| Formula | Symmetry | Case | Functional | Work function [eV] |
|---|---|---|---|---|
| (21$\bar{3}$0)-oriented Gd$_2$Sn surface | P6$_3$/mmc | - | r²SCAN | 3.4 |
| Y3Cu4Si4 | Immm | (011) surface | r²SCAN | 3.7 |